Computed values

CHf (space group Fm-3m), solute Al atoms, element-rich limits at μi = μi(pure element) or where a vacancy formation energy reaches zero, other compounds neglected by RPBE on r²SCAN geometries (remark: the same calculation in r2SCAN missed its lab check; this route is in doubt) → activation energy for Hf-vacancy-mediated diffusion at equilibrium under Hf-rich conditions, referenced to the most stable site 10.89 eV, activation energy for Hf-vacancy-mediated diffusion at equilibrium under C-rich conditions, referenced to the most stable site 9.77 eV
B₂Hf (space group P6/mmm), solute Sn atoms, element-rich limits at μi = μi(pure element) or where a vacancy formation energy reaches zero, other compounds neglected by optB86b-vdW on r²SCAN geometries (remark: the same calculation in r2SCAN missed its lab check; may not be converged with the cell's size; this route is in doubt) → activation energy for Hf-vacancy-mediated diffusion at equilibrium under Hf-rich conditions, referenced to the most stable site 10.44 eV, activation energy for Hf-vacancy-mediated diffusion at equilibrium under B-rich conditions, referenced to the most stable site 6.63 eV